First-principles data

We ran DFT-r2SCAN on amorphous SiO2/HfO2 with a mixed-oxide dipole layer (75% Ag, 25% Sm) (remark: a learned potential made the glass) and found that its added thickness is 2.15 Å and its energy per cation from its crystalline oxide is -0.008 eV.
When Pm-3m TaIr3(111) on P63/mmc Sc2O2S(0001) is calculated with r2SCAN+rVV10, the shortest distance across is 2.01 Å and the interface dipole is 1.59 eV.
When the tetragonal KGa3 (112)/cubic Ge (100) interface is calculated with r2SCAN+rVV10, the work of separation is 1.59 J/m², the shortest distance across is 2.49 Å and the interface dipole is -0.914 eV.
We ran r2SCAN+rVV10 on R-3m PtCoO2(0001) on P21/c Pt5Se4(001) and found that its work of separation is 3.18 J/m², its shortest distance across is 2.38 Å and its contact potential is 0.117 eV.
When a vertical MgCl2/Bi2Te3 heterostructure of monolayers is calculated with r2SCAN+rVV10, the binding energy is 9.74 meV/Å², the spacing is 3.65 Å and the interface dipole is -0.0820 eV.
We ran r2SCAN+rVV10 on the NaCl-type PaAs (100)/tetragonal Ga2AsP (001) [zincblende (100)] interface (remark: this method failed a lab check: work of separation) and found that its work of separation is 1.78 J/m².
When AlGeSe (space group R-3m, No. 166) is calculated with r2SCAN+rVV10, the energy of formation is -0.58 eV/atom.
We ran r2SCAN+rVV10 with HSE06 band edges on Ia-3 In2O3(110) on F-43m BN(110) and found that its valence offset (film less substrate) is -1.34 eV and its conduction offset (film less substrate) is -4.53 eV.
We ran HSE06 with spin–orbit coupling on InxAl1−xP (x = 0.3125)/GaAs1−xPx (x = 0.1875) (substrate: In0.3125Al0.6875P(001)) and found that its electron barrier from the first layer into the second is 0.158 eV, its hole barrier from the first layer into the second is -0.773 eV, its calculated first layer's gap is 2.19 eV and its calculated second layer's gap is 1.57 eV.
When the orthorhombic CaTiO3 (100)/orthorhombic YAlO3 (001) interface is calculated with r2SCAN+rVV10, the work of separation is 3.13 J/m², the shortest distance across is 1.90 Å and the interface dipole is -0.243 eV.
We ran r2SCAN with HSE06 band edges on Os on Cd2SeTe(001) (remark: this method failed a lab check: a barrier's change between two contacts on one III–V crystal; this method failed a lab check: a barrier's change between two nitrides or other such compounds on Si or Ge) and found that its electron barrier is 0.131 eV and its hole barrier is 0.966 eV.
We ran r2SCAN+rVV10 on the tetragonal Sn (101)/rhombohedral Pt2Te3 (0001) interface and found that its work of separation is 0.561 J/m², its shortest distance across is 3.23 Å and its contact potential is -0.546 eV.